DFT (r2SCAN) predicts that a neutral Al vacancy (site 2 of 2) in Ga6Al2NP7 [Cm] (48-atom cell) has a largest spin moment on one atom of 0.401 μB.

N12 gives Cr3Mn3O8 [C2/m] (remark: not the ground state; doubtful: the moment doesn't fit the electron count, so bands are partly filled on this k-mesh) a largest spin moment on one atom of 4.308 μB.

HSE12s predicts that NpOSe [P4/nmm] has a largest spin moment on one atom of 2.796 μB.

HISS predicts that a (010)-oriented Cs4RuO4 surface [C2/m] (thickness t = 6.6 Å) has a largest spin moment on one atom of 1.146 μB.

hybrid DFT (HSE06) gives a (11-20)-oriented PdNiF2 surface [R-3m] (thickness t = 8.6 Å) a largest spin moment on one atom of 1.763 μB.

DFT (r2SCAN) gives a bismuth atom occupying a silver lattice site in alpha-silver gallium oxide [R-3m] (sublattice concentration 1/13) (remark: doubtful: two programs disagree under PBEsol) a largest spin moment on one atom of 0.246 μB.

DFT (LDA) gives a neutral vacancy on the hydrogen sublattice (site 3 of 4) in ZnN2H4Te [P21] (cell size N_atoms = 32) (remark: doubtful: differences from other cells or methods may come from unequal k-meshes, smearings or other settings) a largest spin moment on one atom of 0.586 μB.

DFT (PBEsol) gives V2Au3 [P4/nmm] (remark: doubtful) a largest spin moment on one atom of 1.548 μB.